Relaxed structures from a DFT study of interstitial H near the interface of SiO2 on Si(001) (model 2)

They can include metastable forms and reference structures, such as a clean host or a free molecule. Learned potentials proposed many of the starting structures, and made any amorphous part.

A periodic cell (H7O84Si167, net moment 1 μB), relaxed in r2SCAN:
258
Lattice="12.1738 0 0 0 12.1738 0 0.0833 -0.0539 29.9199" pbc="T T T"
H 12.125 8.179 0.056
Si 9.065 6.943 0.198
Si 7.032 10.745 0.546
Si 4.107 5.245 0.669
O 7.85 7.93 0.652
Si 0.93 0.413 0.836
O 8.603 5.571 0.925
H 3.516 1.226 1.13
Si 10.06 3.006 1.095
O 3.877 6.8 1.054
Si 11.162 7.75 1.085
O 2.042 11.422 1.138
Si 4.902 1.754 1.221
Si 0.024 4.088 1.216
Si 10.91 11.642 1.266
Si 7.32 8.835 1.935
O 2.989 9.099 1.877
Si 6.145 0.051 2.211
Si 8.734 4.588 2.229
Si 1.133 2.335 2.31
Si 4.737 3.755 2.369
Si 3.545 7.65 2.409
Si 2.513 10.562 2.448
Si 9.922 1.147 2.486
Si 12.055 6.062 2.457
Si 10.992 9.647 2.462
Si 6.74 4.267 3.529
Si 5.592 7.999 3.503
Si 7.93 0.654 3.63
Si 9.032 9.176 3.617
Si 4.352 11.493 3.611
Si 2.96 3.003 3.683
Si 1.8 6.672 3.695
Si 10.275 5.45 3.817
Si 0.637 10.215 3.823
Si 11.647 1.807 3.882
Si 6.134 6.122 4.889
Si 3.68 1.16 4.973
Si 7.314 2.47 4.981
Si 2.397 4.839 5.047
Si 9.642 7.339 5.04
Si 4.944 9.714 5.013
Si 8.489 10.983 5.01
Si 0.052 12.096 5.129
Si 10.97 3.649 5.16
Si 1.227 8.423 5.163
Si 5.498 1.819 6.339
Si 4.302 5.473 6.302
Si 1.901 0.554 6.417
Si 9.109 3.023 6.425
Si 7.859 6.694 6.4
Si 11.504 7.876 6.426
Si 3.112 9.085 6.396
Si 6.707 10.358 6.408
Si 10.332 11.528 6.393
Si 0.622 4.267 6.477
Si 6.103 0.014 7.746
Si 4.907 3.647 7.7
Si 3.693 7.264 7.738
Si 9.731 1.175 7.756
Si 1.254 2.397 7.76
Si 8.501 4.862 7.763
Si 12.145 6.079 7.813
Si 7.28 8.522 7.761
Si 10.936 9.718 7.768
Si 2.502 10.909 7.771
Si 7.919 0.588 9.132
Si 11.576 1.776 9.095
Si 3.099 3.012 9.079
Si 6.698 4.239 9.136
Si 10.318 5.452 9.15
Si 1.845 6.701 9.102
Si 5.476 7.899 9.136
Si 9.105 9.117 9.115
Si 0.626 10.326 9.086
Si 4.313 11.547 9.132
Si 2.49 4.846 10.404
Si 3.677 1.189 10.481
Si 7.308 2.401 10.504
Si 10.931 3.584 10.459
Si 6.109 6.086 10.491
Si 9.716 7.312 10.475
Si 1.231 8.529 10.471
Si 4.901 9.727 10.511
Si 8.51 10.931 10.493
Si 12.201 12.135 10.47
Si 0.658 4.186 11.691
Si 1.857 0.546 11.847
Si 4.279 5.458 11.819
Si 11.545 7.936 11.803
Si 3.043 9.165 11.842
Si 10.36 11.54 11.814
Si 5.489 1.761 11.87
Si 9.121 3.01 11.887
Si 7.919 6.729 11.87
Si 6.728 10.301 11.904
Si 12.196 6.011 12.962
Si 1.253 2.415 13.116
Si 3.689 7.325 13.128
Si 9.722 1.138 13.218
Si 4.917 3.63 13.176
Si 8.533 4.91 13.2
Si 10.974 9.767 13.228
Si 7.397 8.528 13.329
Si 2.434 10.927 13.313
Si 6.036 12.086 13.265
Si 1.766 6.726 14.309
Si 10.463 5.464 14.421
Si 11.606 1.808 14.466
Si 3.081 2.99 14.488
Si 7.875 0.479 14.589
Si 6.722 4.28 14.571
Si 5.482 7.917 14.553
Si 9.261 9.161 14.743
Si 0.58 10.334 14.68
Si 4.252 11.461 14.738
Si 2.364 4.908 15.611
Si 10.568 7.423 15.742
Si 7.366 2.404 15.825
Si 10.922 3.6 15.814
Si 0.848 8.271 15.847
Si 5.908 6.065 15.87
Si 12.142 0.098 15.973
Si 3.65 1.227 15.964
Si 4.722 9.509 16.123
Si 8.479 10.942 16.166
Si 0.602 4.327 16.992
Si 3.875 5.958 17.035
Si 10.102 0.237 17.225
Si 5.546 1.972 17.186
Si 9.287 2.528 17.18
O 9.978 6.806 17.164
Si 1.799 0.741 17.344
Si 2.925 8.175 17.273
Si 6.661 9.93 17.522
O 0.151 5.66 17.884
O 5.275 3.358 18.001
H 2.184 11.731 18.156
O 6.06 0.896 18.289
Si 10.9 6.244 18.386
Si 1.474 2.803 18.497
O 9.001 3.168 18.683
Si 4.175 4.336 18.682
O 2.799 8.5 18.882
O 10.424 10.03 18.949
Si 6.008 11.617 18.987
O 2.885 3.421 19.067
H 10.151 5.269 19.168
O 11.253 7.557 19.24
Si 10.637 11.595 19.34
O 6.296 7.07 19.489
Si 7.132 8.486 19.456
O 4.522 11.441 19.617
O 0.42 2.827 19.734
O 8.72 8.233 19.808
Si 10.275 8.692 19.828
O 12.155 11.825 19.895
O 4.813 4.922 20.047
O 7.083 11.588 20.203
Si 8.857 3.069 20.296
Si 2.878 8.34 20.499
Si 5.347 6.339 20.607
H 6.565 9.235 20.599
O 9.66 11.977 20.583
O 7.93 1.811 20.681
O 2.383 0.103 20.881
O 4.045 7.274 20.914
Si 8.17 0.256 21.039
O 10.301 2.805 20.964
O 8.187 4.39 20.964
Si 3.679 11.297 20.982
O 1.412 7.968 21.072
Si 11.893 2.767 21.18
O 3.244 9.761 21.153
Si 0.806 0.014 21.252
O 10.968 8.965 21.264
O 0.228 1.395 21.869
O 6.263 5.95 21.899
O 11.598 6.546 21.921
Si 12.18 8.051 21.877
O 0.1 3.999 22.13
Si 7.3 4.753 22.288
O 4.6 11.666 22.252
O 0.689 11.045 22.364
H 8.016 0.011 22.474
O 6.545 3.399 22.765
Si 11.968 5.355 22.933
O 0.204 8.713 23.352
O 8.233 5.219 23.537
Si 0.07 10.303 23.646
O 4.939 1.564 23.748
O 1.127 5.804 23.708
Si 4.61 -0.007 23.783
O 10.718 10.819 23.817
O 10.802 5.245 24.023
Si 6.077 2.63 24.109
O 3.155 11.916 24.44
Si 9.388 4.779 24.595
O 9.49 3.166 24.725
O 5.722 11.406 24.659
O 8.211 10.615 24.788
O 7.287 1.833 24.851
O 3.219 5.237 25
O 5.606 6.337 24.969
O 6.303 8.875 24.954
O 0.937 10.633 24.977
O 5.456 3.732 25.101
Si 9.717 11.109 25.053
Si 1.633 5.412 25.176
O 9.624 0.544 25.276
Si 6.729 10.378 25.365
Si 8.787 1.917 25.463
Si 4.718 5.093 25.508
O 0.957 3.981 25.588
Si 2.401 11.03 25.552
Si 6.031 7.597 25.887
O 3.287 9.725 25.914
O 9.161 5.466 26.046
O 1.267 6.619 26.198
O 10.313 10.19 26.239
O 2.923 2.508 26.49
Si 1.381 2.92 26.744
O 7.361 7.259 26.74
O 0.463 1.559 26.818
O 4.83 7.9 26.924
O 8.732 2.25 27.041
O 6.676 10.514 26.997
O 2.214 11.811 26.953
O 4.699 5.151 27.125
H 3.615 2.575 27.157
Si 8.257 6.025 27.267
Si 3.718 8.994 27.303
O 12.017 8.502 27.499
Si 1.084 7.426 27.592
Si 11.142 9.882 27.579
Si 0.916 0.25 27.695
O 7.283 4.812 27.746
O 2.417 8.287 27.948
O 12.038 11.208 27.857
O 5.429 2.901 28.076
O 1.163 3.696 28.129
Si 5.753 4.498 28.147
O 5.508 0.281 28.268
O 4.421 10.038 28.338
Si 5.836 10.853 28.371
O 9.283 0.158 28.497
Si 8.863 1.724 28.547
O 9.146 6.575 28.511
O 0.907 6.271 28.734
O 10.018 9.795 28.769
Si 5.857 1.664 29.046
O 1.252 0.778 29.192
O 7.449 1.81 29.321
Si 1.31 4.781 29.294
O 9.87 2.651 29.405
O 5.488 5.11 29.61
Si 9.396 11.1 29.587
O 2.876 4.723 29.762

A periodic cell (H7O84Si167, charge -1), relaxed in r2SCAN:
258
Lattice="12.1738 0 0 0 12.1738 0 0.0833 -0.0539 29.9199" pbc="T T T"
H 12.1 8.163 0.055
Si 9.05 6.931 0.207
Si 7.026 10.737 0.549
Si 4.088 5.224 0.668
O 7.833 7.919 0.653
Si 0.918 0.404 0.837
O 8.581 5.559 0.928
H 3.514 1.213 1.102
Si 10.046 2.996 1.099
O 3.832 6.775 1.052
Si 11.144 7.739 1.092
O 2.025 11.407 1.139
Si 4.898 1.742 1.218
Si 0.01 4.08 1.224
Si 10.895 11.635 1.269
Si 7.301 8.823 1.938
O 2.962 9.08 1.877
Si 6.129 0.036 2.217
Si 8.714 4.576 2.235
Si 1.116 2.322 2.315
Si 4.718 3.738 2.372
Si 3.517 7.63 2.41
Si 9.899 1.137 2.489
Si 12.035 6.051 2.465
Si 10.972 9.639 2.465
Si 2.492 10.545 2.451
Si 6.72 4.253 3.537
Si 5.566 7.981 3.498
Si 7.908 0.645 3.643
Si 9.012 9.168 3.621
Si 4.331 11.475 3.614
Si 2.942 2.986 3.689
Si 1.776 6.656 3.706
Si 10.254 5.441 3.823
Si 0.616 10.204 3.827
Si 11.625 1.796 3.885
Si 6.106 6.109 4.894
Si 3.657 1.139 4.981
Si 7.285 2.459 4.997
Si 9.616 7.33 5.046
Si 4.915 9.69 5.014
Si 8.469 10.973 5.019
Si 2.368 4.818 5.056
Si 0.027 12.085 5.132
Si 10.948 3.638 5.164
Si 1.198 8.409 5.168
Si 4.268 5.462 6.308
Si 1.872 0.538 6.423
Si 5.464 1.808 6.358
Si 9.089 3.013 6.432
Si 7.833 6.682 6.404
Si 11.478 7.865 6.434
Si 3.078 9.07 6.403
Si 6.68 10.334 6.403
Si 10.312 11.519 6.407
Si 0.594 4.245 6.493
Si 4.853 3.642 7.717
Si 3.649 7.249 7.749
Si 6.073 12.157 7.74
Si 9.717 1.172 7.769
Si 1.225 2.369 7.779
Si 8.475 4.851 7.769
Si 12.117 6.066 7.821
Si 7.254 8.506 7.769
Si 10.913 9.705 7.782
Si 2.457 10.892 7.779
Si 7.9 0.55 9.113
Si 11.562 1.746 9.135
Si 3.038 3.026 9.119
Si 6.661 4.225 9.125
Si 1.8 6.696 9.13
Si 5.437 7.891 9.13
Si 9.086 9.092 9.125
Si 0.593 10.306 9.121
Si 4.269 11.543 9.12
Si 10.295 5.436 9.159
Si 3.642 1.184 10.476
Si 7.259 2.357 10.457
Si 10.929 3.577 10.472
Si 2.397 4.856 10.469
Si 6.061 6.071 10.475
Si 9.704 7.292 10.493
Si 1.19 8.514 10.521
Si 4.845 9.726 10.492
Si 8.516 10.915 10.498
Si 12.165 12.095 10.532
Si 9.097 2.908 11.794
Si 0.558 4.257 11.828
Si 4.23 5.468 11.817
Si 7.881 6.698 11.838
Si 6.682 10.33 11.835
Si 1.843 0.555 11.863
Si 5.455 1.757 11.857
Si 11.508 7.91 11.878
Si 3.015 9.17 11.866
Si 10.346 11.427 11.912
Si 8.469 4.772 13.048
Si 1.223 2.426 13.134
Si 3.605 7.309 13.147
Si 9.695 1.089 13.204
Si 4.852 3.622 13.155
Si 12.071 6.074 13.2
Si 7.326 8.562 13.219
Si 6.014 12.088 13.249
Si 2.395 10.938 13.332
Si 10.953 9.645 13.407
Si 11.577 1.767 14.442
Si 3.042 3.033 14.512
Si 6.697 4.246 14.469
Si 10.169 5.41 14.487
Si 1.725 6.827 14.461
Si 5.468 7.918 14.468
Si 7.855 0.464 14.584
Si 4.249 11.472 14.731
Si 9.076 9.039 14.802
Si 0.641 10.265 14.792
Si 2.503 5.012 15.666
Si 7.379 2.418 15.786
Si 10.925 3.574 15.764
Si 6.359 6.186 15.757
Si 8.857 6.857 15.872
Si 12.165 0.097 15.973
Si 3.667 1.259 15.955
Si 1.051 8.337 16.131
Si 4.848 9.535 16.093
Si 8.487 10.94 16.167
Si 0.597 4.413 16.917
Si 4.208 6.051 16.983
Si 10.12 0.243 17.203
Si 5.579 1.985 17.174
Si 9.306 2.522 17.155
Si 3.176 8.245 17.236
Si 1.808 0.827 17.335
O 9.468 6.571 17.374
Si 6.725 9.951 17.517
O 12.083 5.694 17.703
O 5.345 3.345 18.038
H 2.185 11.848 18.194
O 6.091 0.886 18.258
Si 1.492 2.927 18.448
Si 10.707 6.207 18.363
Si 4.277 4.408 18.636
O 8.985 3.178 18.65
O 3.047 8.534 18.875
O 10.393 10.078 18.944
O 2.912 3.579 18.957
Si 6.036 11.62 18.975
O 11.106 7.577 19.096
H 10.234 5.24 19.349
Si 10.644 11.633 19.327
O 6.344 7.084 19.512
Si 7.118 8.535 19.478
O 4.555 11.456 19.622
O 0.508 2.931 19.747
Si 10.255 8.731 19.8
O 8.686 8.347 19.932
O 12.171 11.847 19.874
O 4.858 4.939 20.056
O 7.113 11.606 20.195
Si 8.881 3.084 20.263
Si 2.977 8.36 20.475
Si 5.393 6.35 20.625
H 6.453 9.275 20.574
O 9.692 12.017 20.594
O 7.953 1.835 20.678
O 2.409 0.111 20.873
O 10.34 2.811 20.895
Si 8.194 0.279 21.031
O 8.226 4.395 20.97
O 4.107 7.289 20.977
O 1.477 7.971 20.968
Si 3.708 11.31 20.981
Si 0.828 0.039 21.222
Si 11.925 2.803 21.153
O 11.053 8.966 21.19
O 3.279 9.776 21.186
O 0.261 1.426 21.832
Si 0.088 8.058 21.798
O 6.306 5.954 21.919
O 11.673 6.555 21.876
O 0.078 3.998 22.169
Si 7.328 4.744 22.285
O 4.624 11.699 22.254
O 0.695 11.089 22.354
H 8.03 0.035 22.467
O 6.554 3.393 22.752
Si 11.983 5.383 22.926
O 0.288 8.718 23.278
O 8.242 5.187 23.558
Si 0.099 10.295 23.608
O 1.142 5.808 23.716
Si 4.629 0 23.79
O 4.963 1.57 23.787
O 10.732 10.765 23.805
O 10.803 5.319 24.014
Si 6.112 2.637 24.108
O 3.174 11.917 24.446
Si 9.419 4.781 24.599
O 9.569 3.169 24.728
O 5.738 11.404 24.665
O 7.343 1.853 24.83
O 8.226 10.617 24.794
O 3.229 5.2 25.001
O 5.595 6.347 24.961
O 6.322 8.873 24.959
O 0.952 10.62 24.955
Si 9.742 11.094 25.037
O 5.502 3.741 25.107
O 9.668 0.535 25.245
Si 1.645 5.396 25.178
Si 8.844 1.916 25.443
Si 6.745 10.378 25.369
Si 4.733 5.088 25.503
Si 2.408 11.023 25.541
O 0.958 3.97 25.587
Si 6.037 7.594 25.885
O 3.294 9.718 25.91
O 9.177 5.446 26.061
O 1.288 6.601 26.209
O 10.328 10.183 26.236
O 2.915 2.505 26.531
O 7.366 7.237 26.733
O 0.46 1.546 26.817
Si 1.368 2.913 26.753
O 4.844 7.903 26.929
O 2.211 11.799 26.946
O 8.775 2.235 27.025
O 6.687 10.51 27.002
O 4.711 5.155 27.121
H 3.606 2.602 27.195
Si 8.262 6.007 27.272
Si 3.725 8.993 27.301
O 12.025 8.49 27.499
Si 1.095 7.415 27.598
Si 11.147 9.87 27.579
Si 0.918 0.238 27.694
O 7.287 4.798 27.758
O 2.426 8.283 27.948
O 12.044 11.194 27.862
O 5.416 2.901 28.079
O 1.115 3.693 28.13
Si 5.751 4.495 28.152
O 5.509 0.278 28.262
O 4.422 10.04 28.335
Si 5.84 10.851 28.372
O 9.279 0.144 28.492
Si 8.873 1.714 28.536
O 9.142 6.566 28.518
O 0.916 6.268 28.745
O 10.018 9.784 28.764
Si 5.857 1.661 29.043
O 1.251 0.767 29.192
O 7.451 1.815 29.292
Si 1.296 4.769 29.301
O 9.873 2.638 29.405
O 5.476 5.108 29.613
Si 9.392 11.087 29.585
O 2.87 4.687 29.744

A periodic cell (H7O84Si167, charge -1), relaxed in r2SCAN:
258
Lattice="12.1738 0 0 0 12.1738 0 0.0833 -0.0539 29.9199" pbc="T T T"
H 12.098 8.172 0.061
Si 9.051 6.943 0.224
Si 7.01 10.739 0.554
Si 4.094 5.244 0.681
O 7.834 7.924 0.681
Si 0.93 0.398 0.807
O 8.589 5.562 0.932
H 3.518 1.229 1.117
Si 10.044 3.002 1.099
O 3.849 6.794 1.072
Si 11.148 7.749 1.106
Si 4.903 1.755 1.23
Si 0.008 4.092 1.231
O 2.036 11.414 1.151
Si 10.899 11.636 1.256
O 2.973 9.095 1.898
Si 7.3 8.837 1.959
Si 6.132 0.048 2.229
Si 8.718 4.586 2.245
Si 1.123 2.326 2.298
Si 4.725 3.754 2.383
Si 3.526 7.645 2.431
Si 9.907 1.141 2.485
Si 12.042 6.063 2.477
Si 10.98 9.654 2.475
Si 2.5 10.56 2.47
Si 5.572 7.998 3.526
Si 7.916 0.66 3.65
Si 6.724 4.273 3.552
Si 9.018 9.191 3.635
Si 4.337 11.493 3.635
Si 2.942 3 3.692
Si 1.781 6.671 3.721
Si 10.257 5.458 3.832
Si 0.622 10.221 3.841
Si 11.634 1.807 3.878
Si 6.114 6.126 4.92
Si 3.663 1.163 4.996
Si 7.294 2.478 5.009
Si 4.923 9.712 5.038
Si 8.477 10.995 5.036
Si 2.376 4.832 5.07
Si 9.623 7.35 5.058
Si 0.033 12.106 5.141
Si 10.957 3.652 5.167
Si 1.206 8.427 5.183
Si 4.273 5.48 6.333
Si 1.875 0.563 6.436
Si 5.471 1.834 6.374
Si 9.099 3.037 6.444
Si 7.844 6.707 6.425
Si 11.485 7.888 6.449
Si 3.085 9.088 6.424
Si 6.69 10.362 6.426
Si 10.322 11.544 6.421
Si 0.597 4.267 6.503
Si 4.865 3.665 7.746
Si 6.085 0.016 7.762
Si 9.729 1.199 7.784
Si 1.226 2.395 7.794
Si 8.491 4.878 7.787
Si 12.126 6.091 7.834
Si 3.662 7.272 7.778
Si 7.269 8.535 7.794
Si 10.918 9.73 7.798
Si 2.458 10.915 7.79
Si 7.915 0.594 9.137
Si 3.036 3.053 9.138
Si 6.679 4.257 9.149
Si 0.595 10.331 9.139
Si 4.268 11.572 9.126
Si 11.565 1.784 9.159
Si 10.309 5.471 9.182
Si 1.806 6.723 9.151
Si 5.457 7.914 9.16
Si 9.099 9.122 9.155
Si 3.638 1.205 10.489
Si 7.303 2.406 10.491
Si 10.936 3.617 10.499
Si 2.399 4.885 10.496
Si 6.109 6.103 10.515
Si 9.718 7.322 10.526
Si 1.18 8.539 10.544
Si 4.844 9.762 10.502
Si 8.519 10.953 10.519
Si 12.163 12.124 10.546
Si 5.471 1.782 11.834
Si 4.259 5.485 11.818
Si 6.674 10.373 11.848
Si 1.835 0.576 11.887
Si 9.112 3.029 11.859
Si 0.555 4.302 11.864
Si 7.93 6.704 11.903
Si 11.515 7.932 11.925
Si 3.012 9.195 11.874
Si 10.339 11.495 11.937
Si 4.916 3.638 13.134
Si 3.667 7.343 13.133
Si 9.716 1.182 13.221
Si 1.239 2.459 13.15
Si 8.637 4.889 13.232
Si 7.325 8.601 13.213
Si 12.05 6.097 13.273
Si 6.017 12.143 13.256
Si 10.924 9.696 13.421
Si 2.406 10.957 13.361
Si 1.809 6.76 14.4
Si 11.597 1.843 14.484
Si 3.112 3.017 14.47
Si 6.725 4.306 14.467
Si 5.487 7.951 14.489
Si 7.841 0.619 14.57
Si 4.26 11.506 14.749
Si 8.978 9.294 14.789
Si 0.59 10.346 14.798
Si 10.296 5.623 14.928
Si 2.546 4.941 15.65
Si 7.4 2.523 15.828
Si 6.201 6.163 15.795
Si 11.014 3.623 15.881
Si 12.15 0.165 16.023
Si 3.687 1.289 15.968
O 8.939 8.168 16.003
Si 1.229 8.384 16.024
Si 4.869 9.571 16.096
Si 8.521 6.571 16.247
Si 8.435 11.143 16.151
Si 11.657 6.983 16.874
Si 0.741 4.382 17.011
Si 4.144 6.008 17.018
Si 10.085 0.352 17.229
Si 5.6 2.017 17.189
Si 9.342 2.637 17.191
Si 3.255 8.237 17.295
Si 1.831 0.841 17.361
Si 6.736 10.013 17.506
O 0.309 5.814 17.721
H 8.791 6.234 17.669
O 5.401 3.389 18.047
O 10.86 7.68 18.116
H 2.221 11.828 18.168
O 6.03 0.906 18.296
Si 1.572 2.899 18.563
O 9.082 3.347 18.676
Si 4.314 4.395 18.696
O 10.326 10.111 18.819
O 3.087 8.536 18.915
Si 6.007 11.631 18.996
O 3.011 3.498 19.071
Si 10.291 8.578 19.292
Si 10.591 11.627 19.297
Si 7.191 8.492 19.367
O 6.342 7.085 19.455
O 8.766 8.159 19.625
O 4.522 11.391 19.617
O 12.136 11.821 19.803
O 0.62 2.886 19.881
O 4.917 4.942 20.096
O 7.05 11.653 20.245
Si 8.951 3.127 20.271
Si 3.036 8.316 20.515
H 6.699 9.243 20.545
O 8.007 1.859 20.578
Si 5.469 6.359 20.628
O 11.219 8.543 20.609
O 9.661 11.96 20.595
O 2.369 0.051 20.859
O 10.396 2.802 20.904
Si 8.185 0.314 21.015
O 8.312 4.406 21.039
O 4.209 7.307 21.014
O 1.585 7.782 20.984
Si 3.684 11.274 20.984
Si 11.963 2.715 21.239
O 3.252 9.743 21.234
Si 0.783 12.118 21.172
Si 0.089 7.83 21.594
O 11.732 6.313 21.756
O 0.205 1.284 21.864
O 6.394 5.98 21.914
O 0.616 10.917 22.211
O 4.612 11.71 22.231
Si 7.366 4.744 22.319
O 0.114 3.818 22.358
H 8.032 0.153 22.464
O 6.559 3.394 22.746
Si 12.004 5.279 22.951
O 12.2 8.586 23.042
Si 12.193 10.147 23.477
O 8.229 5.171 23.629
O 1.139 5.792 23.731
Si 4.603 -0.011 23.774
O 4.956 1.559 23.793
O 10.698 10.713 23.763
O 10.799 5.324 24.014
Si 6.112 2.627 24.101
O 3.131 11.867 24.384
Si 9.436 4.769 24.634
O 9.594 3.156 24.744
O 5.702 11.389 24.658
O 7.353 1.849 24.814
O 0.965 10.399 24.782
O 8.202 10.626 24.777
O 3.229 5.183 25.018
O 5.586 6.348 24.956
O 6.318 8.868 24.964
Si 9.729 11.072 25.008
O 5.5 3.732 25.101
O 9.678 0.515 25.22
Si 1.646 5.392 25.195
Si 8.854 1.897 25.436
Si 6.727 10.379 25.364
Si 2.357 10.923 25.437
Si 4.738 5.082 25.503
O 0.962 3.971 25.621
Si 6.038 7.587 25.888
O 3.294 9.672 25.865
O 9.212 5.43 26.101
O 1.29 6.612 26.207
O 10.312 10.156 26.206
O 2.895 2.428 26.575
O 7.373 7.219 26.721
O 0.431 1.549 26.824
Si 1.362 2.9 26.779
O 2.089 11.714 26.819
O 4.853 7.902 26.944
O 8.774 2.21 27.018
O 6.678 10.524 26.996
O 4.724 5.155 27.12
H 3.611 2.647 27.181
Si 8.273 6.004 27.288
Si 3.72 8.99 27.281
O 12.011 8.492 27.499
Si 1.087 7.423 27.597
Si 11.11 9.859 27.568
Si 0.884 0.21 27.655
O 7.296 4.796 27.774
O 2.418 8.294 27.939
O 11.976 11.201 27.854
O 5.409 2.912 28.09
O 1.132 3.683 28.158
Si 5.757 4.502 28.163
O 5.501 0.289 28.266
O 4.4 10.064 28.299
Si 5.825 10.861 28.364
O 9.263 0.141 28.501
Si 8.867 1.712 28.537
O 9.136 6.586 28.534
O 0.91 6.271 28.739
O 9.978 9.774 28.75
O 1.288 0.704 29.149
Si 5.851 1.669 29.05
O 7.446 1.826 29.292
Si 1.298 4.78 29.313
O 9.868 2.64 29.404
O 5.476 5.126 29.618
Si 9.375 11.08 29.587
O 2.871 4.717 29.759
